Within r2SCAN meta-GGA, Li2Cu2PuSe4 (C2/m) is found to have a nearest neighbours (Cu–Se) of 2.43 Å, a nearest neighbours (Li–Se) of 2.68 Å and a nearest neighbours (Pu–Se) of 2.83 Å.